[TASK on r2SCAN geometries] GaSb (F-43m) with Zn on 3.12% of the Ga sites (5.5×10²⁰ cm⁻³), periodic array of neutral dopants, at the undoped r2SCAN+rVV10 lattice, no spin-orbit coupling (remark: not checked against measurements): p/N_A = 1